Within r²SCAN+SOC, PdCl3F (Cm, #8) is found to have a density of states within about 0.4 eV of the Fermi energy of 0.551 states/eV per atom and an alloy formation enthalpy from the I41md parent compounds PdF4 and PdCl4 of 14.96 meV per atom.
Within r2SCAN meta-GGA, PdAu2In intermetallic (I-4m2, #119) is found to have a calculated band-gap energy of 0.00 eV.
Within MACE-MPA-0 (machine-learned potential), CuAlSe2 (P42/m) (+2.25% biaxial strain in the (001) plane, other dimensions held) is found to have a minimum optical phonon frequency ω_min at the Γ point (imaginary modes negative) of 17.80 cm^-1.
TlScLi2S2Se2 (P1, #1) (-2.25% strain along [010], no Poisson relaxation) was studied in r2SCAN meta-GGA, where its calculated band-gap energy equals 1.86 eV.
Nb2Ti3Ir (R-3m) was studied in SevenNet-0 (machine-learned potential), where its elastic constant C44 equals 39.95 GPa, its Poisson's ratio from the Hill-averaged bulk and shear moduli equals 0.402, its aggregate compressional wave velocity VP equals 4.912 km s⁻¹, its vt (polycrystal) equals 1.988 km s⁻¹ and its Debye temperature derived from elastic moduli equals 258.6 K.
ScCdAsS (R3m, #160) was studied in PET-MAD-S 1.6 (machine-learned potential), where its minimum optical phonon frequency ω_min at the Γ point (imaginary modes negative) equals 46.35 cm^-1.
Within HSE06 hybrid DFT, the potassium tantalum arsenide KTaAs2 (I-42d, #122) (biaxially strained by +1.6% in the (001) plane) is found to have a minimum optical phonon frequency ω_min at the Γ point (imaginary modes negative) of 24.94 cm^-1.
Within HSE03, TiTeSe2S2 (P-1) is found to have a calculated band-gap energy of 0.35 eV.
Within HSE06 hybrid DFT, InTi4GeC2 (P-6m2, #187) (remark: doubtful: it includes the strain energy of another functional's geometry) is found to have an E_form of -0.88 eV/atom.
Pb3CdSe2STe (Cm, #8) was studied in HSE06 hybrid DFT, where its E_form equals -0.48 eV/atom.
Na2AsPS4 (P1, #1) was studied in r2SCAN meta-GGA, where its static dielectric constant ε0 equals 7.4.
half-Heusler PtTiGe (F-43m, #216) (biaxially strained by -0.8% in the (001) plane) was studied in mBEEF, where its calculated direct band gap equals 1.966 eV.
P2SSe2 (Immm, #71) was studied in GGA-PBEsol, where its Debye temperature derived from elastic moduli equals 380.3 K.
LaLiSTe (R-3m) (+0.75% biaxial strain in the (10-10) plane) was studied in HSE06 hybrid DFT, where its out-of-plane strain normal to (10-10) equals -0.687 %.
ordered Rb0.25K0.25Na0.5Mg0.25Zn0.75P (Cm, #8) was studied in HSE06 hybrid DFT, where its calculated band-gap energy equals 1.46 eV.
HgZn3Se4 (R3m) (on the lattice of HgZn3S4) was studied in DD-RSH-CAM, where its calculated direct band gap equals 1.945 eV.
Within GGA-PBEsol, the strontium gallium gold nitride Sr2GaAuN (P4/mmm, #123) is found to have a mean atomic volume of 21.9 Å³ per atom.
Within GGA-PBEsol, Hf2Nb2Al3 (P6/mmm) (on the lattice of Hf2Zr2Al3) is found to have a resistivity ρ at 300 K of 90.3 micro-ohm cm.
Within r²SCAN+rVV10, Ni4Al intermetallic (I4/m, #87) is found to have a density of states within about 0.4 eV of the Fermi energy of 1.268 states/eV per atom.
Sc2IrAg (Fm-3m) was studied in HSE06 hybrid DFT, where its density of states within about 0.2 eV of the Fermi energy equals 0.397 states/eV per atom and its Fermi velocity averaged over the Fermi surface equals 6.438 10⁵ m/s.
ordered MgS0.5Te0.5 (P3m1, #156) (biaxially strained by +1.5% in the (0001) plane) was studied in r2SCAN meta-GGA (remark: without LO-TO splitting), where its top zone-centre optical mode equals 346 cm^-1.
Ti3Ni2Ga intermetallic (P4/mmm, #123) was studied in r2SCAN meta-GGA, where its density of states within about 0.4 eV of the Fermi energy equals 0.984 states/eV per atom.
HfTiWSn (P4mm) was studied in GGA-PBEsol, where its minimum optical phonon frequency ω_min at the Γ point (imaginary modes negative) equals 122.8 cm^-1, its phonon resistivity ρph perpendicular to c at T = 300 K equals 34.66 micro-ohm cm, its 300 K lattice-scattering resistivity along c equals 29.97 micro-ohm cm, its electron-phonon coupling constant λ equals 0.358 and its average distance an electron travels between collisions at 300 K equals 6.099 nm.
Within GGA-PBEsol, SrCaAu2 (Amm2) is found to have a resistivity ρ at 300 K of 16.0 micro-ohm cm.
Within GGA-PBEsol, ordered Ga0.6In0.4Bi (I-4m2, #119) (remark: without LO-TO splitting) is found to have a top zone-centre optical mode of 180 cm^-1.
Within HSE06 hybrid DFT, Ti5Ni3 (P4/mmm) is found to have a mean atomic volume of 14.2 Å³ per atom.
Zn3Co6Si2Ge (Cmmm, #65) (biaxially strained by -2% in the (001) plane) was studied in HSE12, where its calculated band-gap energy equals 0.00 eV.
In3GaN4 (Pm) was studied in GFN1-xTB (tight binding) (remark: without LO-TO splitting), where its top zone-centre optical mode equals 446 cm^-1.
Mg2YZn3 intermetallic (P4/mmm, #123) was studied in GGA-PBEsol (remark: without LO-TO splitting), where its top zone-centre optical mode equals 238 cm^-1.
Within DSH, ordered Mg0.5Zn0.5O (I41/amd, #141) is found to have a calculated band-gap energy of 4.91 eV. When Mg0.5Zn0.5O (alloy) is measured, the band gap is 4.5 eV (film, metastable solid solution).
Within HSE06 hybrid DFT, MoNb2TaC4 (Pmm2) is found to have a calculated band-gap energy of 0.00 eV.
MgAg2Al2 intermetallic (C2/m, #12) (biaxially strained by +3.6% in the (001) plane) was studied in r2SCAN meta-GGA, where its density of states within about 0.2 eV of the Fermi energy equals 0.224 states/eV per atom and its avg. in-plane stress (+ = tension) equals 3.986 GPa.